Calculated properties

- Ta4WRu (P4/mmm), (1 1 0) surface plane, 4.5-Å-thick slab: r²SCAN+SOC (remark: doubtful: it includes the strain energy of another functional's geometry) surface energy 2.94 J/m²
- CaFeGaO4 (Cmcm): LDA+U largest spin moment on one atom 4.069 μB
- TiPtS2Se2 (Pm), I_Se defect (next to 1 Pt and 2 Ti), 1-in-8 replacement: optB88-vdW (remark: doubtful: it includes the strain energy of another functional's geometry) substitution energy 0.01 eV
- InAlAs2 (P3m1), (11-20) surface, 12.4 Å film: HLE16 electron affinity 4.74 eV
- Pb2GeTe3 (C2/m): HSE06 hybrid DFT calculated band gap 0.81 eV
- Mn2CoSb (F-43m), (1 1 0) surface plane, 8.3-Å-thick slab: vdW-DF-cx (remark: doubtful: it includes the strain energy of another functional's geometry) surface energy 2.02 J/m²
- TiRuRhAl (F-43m), (1 1 0) surface plane, 10.6-Å-thick slab: r²SCAN+rVV10 (remark: doubtful: it includes the strain energy of another functional's geometry) surface energy 2.95 J/m²
- Mg3GaAlN4 (Cc), V_Mg^{×} defect (site 3 of 3), calculated in a cell of 36 atoms: SCAN+rVV10 (remark: doubtful) net spin moment of the cell 0.003 μB
- YPd6Al (P4/mmm), Y_Pd^{×} defect (next to 8 Pd and 4 Y), 32-site supercell, all Δμ = 0 relative to the elemental phases: DFT (PBEsol) formation energy 0.71 eV
- ScTi7As8 (Cm): PET-MAD-S 1.6 (machine-learned potential) bulk modulus 107 GPa
- K2P3 (Fmmm), P_i^{×} defect, calculated in a cell of 30 atoms: DFT (PBEsol) (remark: doubtful) calculated widest gap near the Fermi level 0.305 eV
- Mg5AgZn2 (I4/mcm), Cd_Zn defect, Cd doping level: 12.5%: r²SCAN+SOC density of states within about 0.4 eV of the Fermi level 0.306 states/eV per atom
- PbSnS2 (P-3m1), (10-10) surface plane, 4.7-Å-thick slab: r2SCAN meta-GGA ionization energy 4.90 eV
- Ag2CuAsO4 (P1), H_O defect (site 3 of 4), 1-in-16 replacement: HSE06 hybrid DFT calculated gap between filled and empty levels 1.548 eV, net spin moment of the cell 1 μB, largest spin moment on one atom 0.748 μB
- Sc4InGeC2 (P-6m2), Sc_Ge^{×} defect, calculated in a cell of 32 atoms: r2SCAN meta-GGA mean outward shift of the defect site's first shell of neighbours 0.077 Å, largest shift of a host atom 0.252 Å
- Fe3O4 (I41/amd), As substituting for O, 1 in 16: TM density of states within about 0.4 eV of the Fermi level 0.673 states/eV per atom, spin polarisation near the Fermi level -48.58 %, net spin moment of the cell 50.92 μB, largest spin moment on one atom 3.944 μB